First-principles data

With PBEsol on HSE06 geometries, we obtain for the complex formed by a vacancy on the O sublattice and H in an interstitial position (V_{O}–H_{i}) in m-ZrO2 (charge -2, spin 1/2, on the O site with 4 Zr at a mean 2.21 Å, about C1 symmetry, nucleus: Zr with 1 H at 1.98 Å and 6 O at 2.12 to 2.31 Å, 3.28 Å from the atom with the most spin) (remark: hardly checked against measurements for such a metal; much of the isotropic part may be the PAW potential's error; the isotropic part is numerically unsure by about 3 MHz; the orbital term is left out, and may be large; the isotropic part lacks core polarization) a ⁹¹Zr isotropic hyperfine coupling constant of 6.35 MHz.